DFT results

crystal  space group  system  theory  remark  result  observed
Mg4Sb2Se  P4/mmm  -  PET-OMat-S (machine-learned potential)  -  average volume per atom 27.4 A^3/atom  -
PbSi₉  No. 82  shear strain of +1.8% between the [110] and [001] directions  HSE06@PBE  -  calculated energy band gap 0.92 eV  -
In2Ga3AlP6  Cm  -  PET-OMAD-S (machine-learned potential)  without LO-TO splitting  highest Γ-point phonon frequency 434 1/cm  -
Ge₂SiC  No. 156  under biaxial strain of +3% in the (0001) plane  LDA  -  average volume per atom 16.8 A^3/atom  -
Sr2ZrRuO6  I4/m  +3.6% biaxial strain in the (001) plane, other dimensions held  PBEsol  -  density of electronic states g(E) within roughly 0.2 eV on either side of the Fermi level 0.280 states/eV per atom; spin polarisation near the Fermi level -94.53 %; largest single-site spin moment (m_max) 1.400 μ_B; strain energy per atom 36.48 meV/atom; mean in-plane stress (negative in compression) 11.99 GPa  -
TaWSe₄  No. 187  under biaxial strain of +1.5% in the (0001) plane  LDA  -  calculated energy band gap 0.00 eV  -
In5P4As  R3m  -  SevenNet-l3i5+D3(BJ) (machine-learned potential)  -  average volume per atom 26.2 A^3/atom  -
Re₃B  No. 63  -1.6% [100] uniaxial strain  PBEsol  -  density of electronic states g(E) within roughly 0.2 eV on either side of the Fermi level 0.544 states/eV per atom  -
Sc2PbSnO6  R3  -  MACE-MPA-0 (machine-learned potential)  -  elastic stiffness constant C44 50.73 GPa; Hill-averaged Poisson ratio 0.325; longitudinal wave velocity of the polycrystalline aggregate 5.789 km s⁻¹; transverse elastic wave velocity in the polycrystal 2.951 km s⁻¹; Debye temperature (elastic) 413.6 K  -
Laves phase RbBi₂  -  biaxially strained by +2% in the (001) plane, cell otherwise fixed  PBE  -  calculated energy band gap 0.00 eV  unstrained RbBi2 (Fd-3m): band gap = 0 eV (a metal, no gap)
TiRuNi₂Si₈  No. 65  at 8 GPa  PBEsol  -  density of electronic states g(E) within roughly 0.4 eV on either side of the Fermi level 0.297 states/eV per atom  -
ordered Ti₁.₅Zr₀.₅NbN₃  No. 156  -  r2SCAN  -  average volume per atom 10.4 A^3/atom  -
Ir₂GaAs  No. 187  -  PBEsol  -  average volume per atom 16.1 A^3/atom  -
zinc-blende ZnS  F-43m  +0.75% biaxial strain in the (110) plane  HSE06@PBE  -  calculated minimum direct band gap 3.296 eV  unstrained ZnS (sphalerite, F-43m): band gap = 3.6 eV (at Γ)
MgZn₂O₃  No. 9  -4.5% [001] uniaxial strain  MACE-MPA-0 (machine-learned potential)  -  strain energy per atom 9.034 meV/atom; tension-positive uniaxial stress -5.068 GPa  -
Ba₂TiNbO₆  No. 123  -  PBE  -  theoretical density 6.229 g/cm^3; ⟨dNN⟩ 2.198 Å; unit cell dimension a 4.086 Å; lattice parameter c 8.167 Å; mean distance between the titanium site and the 6 closest atoms 2.045 Å  -